crystal	system	functional	result
the reactant complex of the gas-phase abstraction MoOCl3 + SiH3 → MoOCl2 + SiH3Cl	triplet	ωB97X-D3(BJ)	length of the Mo–Cl bond that is cleaved in the reaction 2.27 Å; MBO of the Mo–Cl bond that breaks in the reaction 1.03; Si-Cl bond distance (bond that forms during the reaction) 3.23 Å; bond order (Mayer) of the Si–Cl bond formed on going from reactants to products 0.04
intermediate in the gas-phase ligand metathesis MoOCl$_{4}$ + AlH$_{3}$ → MoH(O)Cl$_{3}$ + AlH$_{2}$Cl	on the singlet surface, new bonds made with the old ones still present	ωB97X-V	length of the Mo–Cl bond that is cleaved in the reaction 2.68 Å; MBO of the Mo–Cl bond that breaks in the reaction 0.50; length of the Al–H bond that is cleaved in the reaction 1.84 Å; MBO of the Al–H bond that breaks in the reaction 0.24; Mo-H bond distance (bond that forms during the reaction) 1.75 Å; bond order (Mayer) of the Mo–H bond formed on going from reactants to products 0.67
initial complex formed between MoOCl$_{4}$ and SiF$_{2}$ in the gas phase en route to the insertion product MoO(SiClF$_{2}$)Cl$_{3}$	2S+1 = 1	ωB97X-D3(BJ)	length of the Mo–Cl bond that is cleaved in the reaction 2.40 Å; MBO of the Mo–Cl bond that breaks in the reaction 0.81; Mo-Si bond distance (bond that forms during the reaction) 3.47 Å; bond order (Mayer) of the Mo–Si bond formed on going from reactants to products 0.05; Si-Cl bond distance (bond that forms during the reaction) 2.62 Å; bond order (Mayer) of the Si–Cl bond formed on going from reactants to products 0.35
the gas-phase reaction MoOCl4 + cyclo[OSiH2OSiH2OSiH2] → MoO(OSiH2OSiH2OSiH2Cl)Cl3	second reactant: a molecular model of a siloxane ring of three Si; surface modeled: silica	ωB97X-D3(BJ)	Mo–Cl bond distance (reacting bond, first reactant) 2.27 Å; MBO(Mo–Cl) for the reacting bond in the first reactant 1.09; first reactant's Hirshfeld charge on molybdenum 0.82 e; internuclear distance of the reacting Si–O bond in the second reactant 1.64 Å; Mayer bond order in reactant 2 of the Si–O bond involved in the reaction 1.11; q$_{Hirshfeld}$(Si) at the reaction site in reactant 2 0.51 e